Simulation summary

At the r²SCAN+U level, orthorhombic beryllium nickel oxide (Be4NiO5) (Pmn21, no. 31) shows an enthalpy of formation of -2.64 eV per atom.

According to r2SCAN meta-GGA, Al7B16 (Pmmm) (no spin) has an enthalpy of formation of -0.04 eV per atom.

At the r2SCAN meta-GGA level, orthorhombic hafnium gallium nitride (Hf2Ga2N) (Pmmn, no. 59) shows a net magnetization of 0.00 μB/atom.

At the r2SCAN meta-GGA level, Be23Si5N22 (Pmm2) shows a cell volume per atom of 7.3 Å3/atom.

At the DFT (PBEsol) level, monoclinic titanium vanadium boride (Ti3VB4) (Pm, no. 6) shows a density ρ of 4.94 g cm⁻³, an energy relative to competing phases of 13 meV per atom and an electronic density of states at the Fermi level N(EF) of 0.48 per eV per atom.

According to r2SCAN meta-GGA, tetragonal magnesium silicide (Mg4Si) (I4/m, no. 87) has a net magnetization of 0.00 μB/atom.

At the r2SCAN meta-GGA level, the (110) face of cubic Sn2ClF3 (P213, no. 198) shows a valence band maximum below the vacuum level of 6.41 eV.

At the r2SCAN meta-GGA level, hexagonal diiron phosphide shows an elastic shear modulus of 117 GPa and a modulus of elasticity in tension of 300 GPa.

According to r2SCAN meta-GGA, B3NO6 (P1) has a density ρ of 1.39 g cm⁻³, an energy relative to competing phases of 67 meV per atom and a cohesive energy per atom of 5.92 eV per atom.

According to r2SCAN meta-GGA, the (0001) face of hexagonal scandium nitride (Sc3N) (P6322, no. 182) has a work function of 3.88 eV.

According to r2SCAN meta-GGA, Fe2Co2Ge (R-3m) has a max. atomic moment of 2.85 Bohr magnetons, a net magnetization of 1.72 T, an abs((N_↑ − N_↓)/(N_↑ + N_↓)) at EF of 24 % and an E(lowest non-FM order) − E(FM) of 133 meV per magnetic atom.

At the r2SCAN meta-GGA level, the (121) face of orthorhombic-I zirconia shows a specific surface energy of 1.26 J m-2. Experimentally, ZrO2 (monoclinic, P21/c) has a mean surface energy of 2.9 J/m² (surface enthalpy, hydrated surface, averaged over facets, calorimetry on nanoparticles).